Simulation summary

1. S at a Σ = 7 (321)[-111] symmetric tilt boundary in BCC Mo, substituting on the most compressed Mo site, one solute atom per 0.93 nm²: r2SCAN (remark: this method missed its lab check) segregation energy from a substitutional site in bulk Mo (negative if bound) -2.02 eV